First-principles data

Sn on Ga's site next to interstitial H in zinc-blende GaAs (F-43m) (charge +1, spin 1/2, about C3v symmetry, nucleus: As with 4 Ga at 2.45 Å, 6.22 Å from the atom with the most spin, mean of 3 alike) was studied in r2SCAN on HSE06 geometries (remark: this charge is never the stable one; the isotropic part lacks core polarization; in a test radical the isotropic part was over 25% off the all-electron value), where its A_iso(⁷⁵As) equals 21.6 MHz and its axial hyperfine interaction parameter b for ⁷⁵As (where A∥ = a + 2b) equals 7.51 MHz.